Q: What does r2SCAN with a full core hole give for an O atom (neighbours Ga at 2.00 Å (which has 5 O), Zn at 2.03 Å (5 O), Zn at 2.08 Å (4 O), In at 2.10 Å (4 O); 2.91 Å from the defect) at an O vacancy (charge +2; the missing O was bonded to 1 In, 1 Ga and 1 Zn; nearest metals In at 2.6 Å, Zn at 2.9 Å and Zn at 3.4 Å) in InGaZnO4 in a low-density amorphous state at 5.24 g/cm³ (1 eV broadening applied, energy calibrant: measured ZnO peak) (remark: not checked against measurements; a learned potential made the glass; includes a lasting rearrangement of the glass)?
A: The oxygen K-edge photoabsorption cross section at peak 1 of 2 is 0.36 Mb and the maximum cross-section σ_max of O K-edge absorption peak 2 of 2 is 0.96 Mb.